DFT results

Calculations on tetragonal Fe1 Ga2 Ni5 (100) in I4/mmm, tetragonal (9.2 Å film) with PBEsol yield a mean nearest-neighbor separation of 2.397 Å, a geometric slab thickness excluding atomic radii of 8.007 Å and a closest atom–atom distance of 2.336 Å.
Calculations on tetragonal Al1 Cu1 Ir1 Ru1 (110) in P4mm, tetragonal (10.1 Å film) with r2SCAN yield a mean nearest-neighbor separation of 2.478 Å, a geometric slab thickness excluding atomic radii of 8.491 Å and a closest atom–atom distance of 2.383 Å.
Calculations on a free-standing 2D crystal of monoclinic Cr1 Nb1 S5 in P21/m, monoclinic (1 layer) with r2SCAN+rVV10 yield a mean nearest-neighbor separation of 2.287 Å, a z_max − z_min of the atomic positions of 7.276 Å, an a of 3.382 Å and a lattice constant b of 9.836 Å.
With r2SCAN, we obtain for orthorhombic Cr2 V1 (010) in Cmcm, orthorhombic (18.2 Å film) a mean nearest-neighbor separation of 2.421 Å, a geometric slab thickness excluding atomic radii of 16.28 Å and a closest atom–atom distance of 2.336 Å.